DFT results

Calculations on cubic Rh-Ni compound Rh7Ni in Fm-3m with DFT (LDA) (remark: doubtful: the smearing may have much effect on the result) yield a spin polarization ratio near the Fermi energy of -0.17 % and a max. atomic spin moment ms of 0.109 Bohr magnetons.